| crystal | space group | method | ML-potential formation energy E_form [eV/atom] | ML-potential energy above hull E_hull (own composition excluded from the hull) [meV per atom] | ML-potential pressure P at the DFT lattice parameters [GPa] |
|---|---|---|---|---|---|
| Sr3Ag4Ga4 | Immm | the learned potential PET-OMATPES (at r2SCAN's structures) | -0.364 | 56 | -0.3 |